First-principles data

r²SCAN+rVV10 gives C6STl2 (R-3m, no. 166) a density of 5.33 g/cm³, a cohesive energy of 6.11 eV/atom and a states at Fermi level of 0.024 per eV per atom.
r²SCAN+U predicts that Ag6F9V2 (P-1, no. 2) has a density of 6.38 g/cm³, an energy above competing phases of 33 meV/atom and a states at Fermi level of 0.18 per eV per atom.
r2SCAN predicts that rock-salt BaO (Fm-3m, no. 225) has a density of 5.98 g/cm³ and a cohesive energy of 5.20 eV/atom. In the lab, BaO (Fm-3m) shows a density of 5.992 g/cm³ and a cohesive energy of 5.0837 eV per atom (0 K).
r²SCAN+U+rVV10 predicts that H3MnO4Tl (C2, no. 5) has a density of 5.51 g/cm³ and an energy above competing phases of 43 meV/atom.
r2SCAN gives Ba2O4Ti (Ama2, no. 40) a density of 4.96 g/cm³, an energy above competing phases of 37 meV/atom and a cohesive energy of 6.12 eV/atom. In the lab, Ba2O4Ti (P21/c) shows a density of 5.3 g/cm³ (pycnometric).
r2SCAN predicts that Ga4ScV2 (I4/mmm, no. 139) has a density of 6.60 g/cm³ and a states at Fermi level of 0.43 per eV per atom.
r2SCAN predicts that CdLi2O8Ti3 (R-3m, no. 166) has a density of 4.02 g/cm³ and a cohesive energy of 5.71 eV/atom. Experiment gives CdLi2O8Ti3 (ordered spinel, P4332) a density of 4.25 g/cm³ (X-ray density).
r²SCAN+rVV10 gives Br6Hg2Ta (P-1, no. 2) a density of 6.55 g/cm³, an energy above competing phases of 5 meV/atom and a cohesive energy of 2.88 eV/atom.
r2SCAN predicts that Cs2CdF4 (I4/mmm) has a density of 5.10 g/cm³, an energy above competing phases of -8 meV/atom and a cohesive energy of 3.63 eV/atom.
r2SCAN gives B2FLi3O4 (P21, no. 4) a density of 2.22 g/cm³, an energy above competing phases of 26 meV/atom and a cohesive energy of 5.59 eV/atom.
r²SCAN+U gives AlF6Li3 (P-31m, no. 162) a density of 2.86 g/cm³.
r²SCAN+U predicts that CoF4Pd (P21/c, no. 14) has a density of 5.22 g/cm³ and an energy above competing phases of 11 meV/atom.
r2SCAN gives CuLiTe4Y2 (Pmc21, no. 26) a density of 5.31 g/cm³, an energy above competing phases of 47 meV/atom and a cohesive energy of 4.11 eV/atom.
r2SCAN predicts that CuNiSc3Si (P21/m, no. 11) has a density of 4.51 g/cm³, an energy above competing phases of 49 meV/atom, a cohesive energy of 4.75 eV/atom and a states at Fermi level of 0.60 per eV per atom.
r2SCAN gives CrSi2P2Br2 (Cm) a density of 3.31 g/cm³, an energy above competing phases of 56 meV/atom and a cohesive energy of 3.68 eV/atom.
r2SCAN predicts that CdFeO3 (R-3, no. 148) has a density of 6.26 g/cm³, an energy above competing phases of 31 meV/atom, a cohesive energy of 4.17 eV/atom and a states at Fermi level of 0.24 per eV per atom.
r²SCAN+rVV10 gives β-Ag2Te a density of 7.96 g/cm³ and a cohesive energy of 3.02 eV/atom. Experiment gives it a density of 8.4 g/cm³ (hessite) and a cohesive energy of 2.82 eV per atom (heats of formation).
r²SCAN+U gives CdCoHgO6W (P1, no. 1) a density of 7.46 g/cm³ and an energy above competing phases of 193 meV/atom.
PBE gives LiBaF3 (Pm-3m) a density of 5.09 g/cm³ and a cohesive energy of 4.88 eV/atom. Experimentally, it has a density of 5.2 g/cm³.
r2SCAN predicts that F5Hg4Na (Pmn21, no. 31) has a density of 8.88 g/cm³, an energy above competing phases of 50 meV/atom and a cohesive energy of 2.36 eV/atom.
PBE gives F4LiY (Cmcm, no. 63) a density of 3.39 g/cm³, an energy above competing phases of 110 meV/atom and a cohesive energy of 5.39 eV/atom. As measured, F4LiY (scheelite, I41/a) has a density of 3.99 g/cm³.
PBE gives AgRbTe3Th (Cmcm, no. 63) a density of 6.05 g/cm³, an energy above competing phases of -56 meV/atom and a cohesive energy of 3.83 eV/atom.
r²SCAN+U predicts that F6FeFr (R-3, no. 148) has a density of 4.67 g/cm³ and an energy above competing phases of -74 meV/atom.
PBE predicts that Cl8FeP (F-43m, no. 216) has a density of 1.70 g/cm³, an energy above competing phases of 28 meV/atom and a cohesive energy of 2.72 eV/atom.